Computed values

Task: estimate the r2SCAN+rVV10//rev-vdW-DF2 result for the reaction Zr(CH3)Cp2Cl* → ZrCp2Cl* + CH3* on Al-terminated D023-ZrAl3(110) (remark: the same calculation in rev-vdW-DF2 missed its lab check; only an estimate, as no saddle converged).
Answer: E_TS − E_IS, with the adsorbed reactant as initial state 0.61 eV

Task: estimate the DFT-HSE06 result for the point defect Ga_Ti in cubic SrTiO3 in Pm-3m.
Answer: off-center displacement of Ga (charge state +1) 0.18 Å

Task: estimate the DFT-HSE06 result for Ge_C–v_C in diamond (C) (charge 0, spin 1, about D3d symmetry, nucleus: C with 4 C at 1.53 to 1.56 Å, 1.53 Å from the atom with the most spin, mean of 6 alike).
Answer: isotropic ¹³C hyperfine coupling constant -4.49 MHz, dipolar part of the ¹³C hyperfine interaction, (A∥ − A_iso)/2 0.45 MHz, net spin within the atom's Voronoi cell -0.002 electrons, s-orbital spin population in the atom's PAW sphere -0.001 electrons and p contribution to the site's PAW-sphere spin magnetisation -0.004 electrons

Task: estimate the DFT-HSE06 result for N_O–v_Ga in beta-Ga2O3 in C2/m (Ga site: 4-fold O coordination, mean distance 1.84 Å, O site: 3-fold Ga coordination, mean distance 1.87 Å, net moment 1 μB (q = -1) and 0 μB (q = -2), metastable geometry for q = -1) (remark: one charge is never the lowest (negative U); the host also self-traps holes; from an extrapolated curve; such barriers missed their lab check, and real ones can be far lower).
Answer: classical hole capture barrier at charge -2 from the configuration coordinate diagram 0.18 eV

Q: What does DFT-r2SCAN give for an H atom (neighbours Ga at 1.55 Å (which has 3 O); nearest O at 2.62 and 2.77 Å) at interstitial H (charge -1; as H on metal; nearest metals Ga at 1.6 Å, Ga at 2.9 Å, In at 3.4 Å, In at 3.4 Å and Ga at 3.5 Å) in a-InGaO (In:Ga = 1:5) (remark: such values missed their lab check, which had only other elements; a learned potential made the glass; usually not the lowest form at this charge)?
A: The ²H quadrupole coupling C_Q (eQV_zz/h) is 0.078 MHz and the η_Q is 0.01.

Task: estimate the r2SCAN+rVV10 result for the reaction C(CH3)3* → H* + CH2C(CH3)2(g) (β-hydride elimination; the group's β H atom goes to a surface Sb atom that is bonded to its site) at two bonded surface atoms (Ga-C(CH3)3 and bare Sb) on otherwise uncovered (110) surface of GaSb (1.58 nm² supercell) (remark: not checked against measurements; a lower path may exist).
Answer: barrier height with respect to the start of the path 1.86 eV and activation energy of the reverse reaction starting from the adsorbed products 0.53 eV

Task: estimate the LAK on r2SCAN geometries result for an O atom (bonded to 1 In, 1 Ga and 2 Zn; 2.90 Å from the defect) at an O vacancy holding one H (charge +1; as H on metal; the missing O was bonded to 2 Ga and 1 Zn; nearest metals Ga at 1.7 Å, Zn at 2.2 Å, Ga at 2.2 Å, Zn at 2.8 Å and Ga at 3.2 Å) in amorphous mixed oxide of indium, gallium and zinc in the atomic proportions 2:3:1 (remark: such values missed their lab check; a learned potential made the glass; includes a lasting rearrangement of the glass).
Answer: ¹⁷O NMR quadrupolar coupling parameter C_Q 2.98 MHz

Task: estimate the r2SCAN+rVV10 result for the ligand transfer F* + SiCl2(CH3)2 → Cl* + SiFCl(CH3)2, which hands Cl to a top Ca atom (originally bonded to 7 F) on (111) facet of CaF2 (1.52 nm² supercell).
Answer: change in zero-point energy from the adsorbed state to the transition state 0.02 eV, ZPE correction to the transition-state energy (vs. separated reactants) 0.04 eV, ZPVE correction to the adsorption energy before reaction 0.03 eV and difference in zero-point vibrational energy between the separated products and the separated reactants 0.01 eV

Task: estimate the ωB97M-V/SMD//B3LYP-D4 result for the aqueous oxidation of the Si-Si bond of SiF3-SiH3 (a cluster model of silicon) by H2SO5 (3 further explicit waters, etchant at 1 mol/L, its parts already together, multistep oxidation) (remark: this method missed its lab check).
Answer: gas-phase electronic term ΔE‡_gas of the Gibbs energy of activation at 25 °C 14.7 kJ/mol, implicit-solvent correction to the activation free energy at 25 °C 5.0 kJ/mol, ΔZPE‡ at 25 °C -0.2 kJ/mol, thermal contribution to the activation enthalpy (excluding zero-point energy) at 25 °C 0.0 kJ/mol and −TΔS contribution to ΔG‡ at 25 °C 53.6 kJ/mol

Q: What does PBE0-D3(BJ)/SMD//B3LYP-D4 give for the H3PO4-assisted SiF3-NHSiF3 + H2O reaction (aqueous Si–N cleavage, silicon nitride cluster model) (3 added explicit waters, c(etchant) = 1 mol/L, along the associative path) (remark: this method missed its lab check; the change with temperature is unreliable; ωB97M-V's Si-N barriers are far below those from measured etch rates)?
A: The log10(k_Eyring/s⁻¹) per bond at 80 °C with 1 mol/L etchant is 5.7 and the log10(k_Eyring/s⁻¹) per bond at 160 °C with 1 mol/L etchant is 5.0.

Task: estimate the harmonic transition-state theory on optB88-vdW//rev-vdW-DF2 result for SiHCl3* → SiCl3* + H* on Cl-precovered Co/Si-terminated CoSi(100) (8.5 Cl/nm²) (supercell area of 1.17 nm²) (remark: the same calculation in rev-vdW-DF2 missed its lab check on clean surfaces' barriers; the layer rearranges into a higher form than its reference, and a lower one may exist; any barrier to entering the layer is left out; may be too fast, as any rise to the separated fragments isn't counted).
Answer: log10(s_r) at 300 °C, with s_r the reactive sticking coefficient without blocking by the layer -21.6

Task: estimate the DFT-HSE06 result for Fe_Ga–v_N in GaN (μ_tot(q = +3) = 5 μB, μ_tot(q = +2) = 4 μB, q = +3 in a metastable atomic configuration) (remark: one charge would lose its carrier to a band; such barriers missed their lab check, and real ones can be far lower).
Answer: classical hole capture barrier at charge +2 from the configuration coordinate diagram 0.16 eV and activation barrier for capture of a hole at charge +2, Marcus model 0.16 eV

Task: estimate the DFT-HSE06 result for P-vacancy defect near the interface of a pseudomorphically strained In0.5Ga0.5P epilayer on GaAs(001) (0.7 Å into In0.5Ga0.5P from interface 1, local environment 3 Ga + 1 In) (remark: one site in one model; not converged with the cell's size; this method missed its lab check).
Answer: (0/-1) charge transition level above the VBM of GaAs 0.70 eV, trap level (0/-1) below E_C of GaAs 0.55 eV, (0/-1) charge transition level above the VBM of In0.5Ga0.5P 1.06 eV and trap level (0/-1) below E_C of In0.5Ga0.5P 0.70 eV

Task: estimate the r2SCAN+rVV10 result for initially bare Si-Co-Si-trilayer-terminated CoSi2(111) after adsorption of 3.6 Br per nm² (1.10 nm² supercell).
Answer: ⟨q_Bader⟩ of added Br with 1 Co and 1 Si neighbours -0.54 e, average Br–Co bond distance of added Br atoms bonded to 1 Co and 1 Si 2.532 Å and mean Br–Si interatomic distance for added Br bonded to 1 Co and 1 Si 2.353 Å

Task: estimate the PBE0-D3(BJ)//ωB97X-D3(BJ) result for the gas-phase proton-transfer reaction MoCl2F2 + HF → MoClF3 + HCl (remark: the same calculation in ωB97M-V missed its lab check on activation energies).
Answer: enthalpic barrier at 298 K from infinitely separated reactants along the triplet reaction path 41.4 kJ/mol

Q: What does r2SCAN+rVV10 give for the reaction AsH3(g) → AsH2* + H* (dissociative adsorption; AsH2 goes to the Ga atom and H to the As atom) at two bonded surface atoms (bare Ga and bare As) on clean GaAs(110), strained by −3.0% in its plane (1.27 nm² cell)?
A: The transition-state interatomic distance of the As–Ga bond made in the reaction is 2.60 Å, the transition-state interatomic distance of the H–As bond made in the reaction is 1.86 Å, the transition-state interatomic distance of the As–H bond broken in the reaction is 2.04 Å and the lower bound on ν‡ (imaginary mode, absolute value) is 617 cm⁻¹.